First-principles data

4H-SiC(0001):H, neutral Sn atom on Si's site, 0.98 nm² supercell by rev-vdW-DF2//r2SCAN+rVV10 (remark: r2SCAN+rVV10 missed its lab check) -> segregation energy from the fifth atomic layer to the top atomic layer (negative if favourable) -0.64 eV, segregation energy from the fifth atomic layer to the third atomic layer (negative if favourable) -0.15 eV